DFT results

With DFT-HSE06, we obtain for BaCd<sub>2</sub>O<sub>3</sub> (space group P-3m1, #164) a calculated bandgap of 1.95 eV.
With r2SCAN+D3(BJ), we obtain for ordered AlP<sub>0.8</sub>Sb<sub>0.2</sub> (space group Cm, #8) a calculated bandgap of 0.92 eV.
With optB88-vdW, we obtain for SrLiBi (space group P63/mmc) a calculated bandgap of 0.62 eV.
With N12-SX, we obtain for Sr<sub>2</sub>IrH<sub>5</sub> (space group I4mm, #107) a calculated bandgap of 1.23 eV.